| Compound | Space group | Method | Lattice thermal conductivity along a at 300 K by the Boltzmann equation in r2SCAN [W/(m K)] | Lattice thermal conductivity along b at 300 K by the Boltzmann equation in r2SCAN [W/(m K)] | Lattice thermal conductivity along c at 300 K by the Boltzmann equation in r2SCAN [W/(m K)] | Free path beyond which half of the heat is carried at 300 K by the Boltzmann equation in r2SCAN [nm] | Mean lattice thermal conductivity with one isotope of each element at 300 K by the Boltzmann equation in r2SCAN [W/(m K)] | Share of the heat-carrying phonons' scattering that is by four-phonon collisions at 300 K by the Boltzmann equation in r2SCAN [%] | expt. |
|---|---|---|---|---|---|---|---|---|---|
| La2S3 | P21/m | r2SCAN meta-GGA | 1.67 | 2.96 | 1.98 | 24.8 | 2.25 | 5.1 | La2S3 (γ, Th3P4-defect structure, I-43d): thermal conductivity = 2.3 W/(m K) |
| Ag2SiO3 | P212121, No. 19 | r2SCAN meta-GGA | 1.98 | 1.08 | 1.39 | 6.3 | 1.50 | 12.9 | - |